formula & case & theory & remark & energy of the transition state relative to the gas-phase reactant [eV] \\
\hline
reaction SiCl$_{4}$* → SiCl$_{3}$* + Cl* on Ni-terminated δ-Ni$_{2}$Si(100) (axes b < a < c) precovered with 3.8 SiCl per nm² & 1.05 nm² of surface per periodic cell & optB88-vdW//rev-vdW-DF2 & the same calculation in rev-vdW-DF2 missed its lab check on clean surfaces' barriers; any barrier to entering the layer is left out; the saddle is mainly another motion than the bond's breaking & -0.54 \\
surface reaction HCOOH(ads) → CHOH(ads) + O(ads) on Cp-covered Rh(111) (1.3 Cp nm⁻²) & 1.57 nm² of surface per periodic cell & RPBE//rev-vdW-DF2 & any barrier to entering the layer is left out & 1.21 \\
the reaction Zr(N(CH3)2)3(Cp)* → Zr(CH3NCH2)(N(CH3)2)2(Cp)* + H* on Al-terminated D023-ZrAl3(110) & - & RPBE//rev-vdW-DF2 & - & 1.50 \\
the reaction CH3CH2I* → C2H5* + I* on Mo(110) precovered with 10.7 O per nm² & 1.12 nm² cell & RPBE//rev-vdW-DF2 & the layer has a lower arrangement that the search missed; the barrier may be too high, as the path starts above the reactants' lowest state; the layer rearranges into a higher form than its reference, and a lower one may exist; any barrier to entering the layer is left out & 0.97 \\